With an independent-particle absorption spectrum (r²SCAN, shifted to HSE06's gap), we obtain for CaZnOS (space group P63mc) (gap: HSE06, wavelength: 589, thickness: 500) a calculated energy of the absorption threshold above the fundamental gap of 0.03 eV, a refractive index at 589 nm of 2.15 and a birefringence at 589 nm of 0.113.
Calculations on Ba2HBr2F (space group P4/nmm) (gap: HSE06, wavelength: 589, thickness: 500) with an independent-particle absorption spectrum (r²SCAN, shifted to HSE06's gap) yield a calculated energy of the absorption threshold above the fundamental gap of 0.59 eV, a refractive index at 589 nm of 1.86 and a birefringence at 589 nm of 0.010.
Calculations on elpasolite Cs2NaYF6 (gap: HSE06, wavelength: 193, thickness: 500) with an independent-particle absorption spectrum (r²SCAN+rVV10, shifted to HSE06's gap) yield a calculated energy of the absorption threshold above the fundamental gap of 0.03 eV, a refractive index at 193 nm of 1.61 and a birefringence at 193 nm of 0.000.
Calculations on Hf15SiO32 (space group P1, triclinic) (gap: HSE06, wavelength: 589, thickness: 500) with an independent-particle absorption spectrum (r²SCAN, shifted to HSE06's gap) yield a calculated energy of the absorption threshold above the fundamental gap of 0.14 eV, a refractive index at 589 nm of 2.08 and a birefringence at 589 nm of 0.065.
Calculations on Sr2TeF2 (space group P-3m1, trigonal) (gap: HSE06, wavelength: 589, thickness: 500) with an independent-particle absorption spectrum (r²SCAN, shifted to HSE06's gap) yield a calculated energy of the absorption threshold above the fundamental gap of 1.12 eV, a refractive index at 589 nm of 2.02 and a birefringence at 589 nm of 0.058.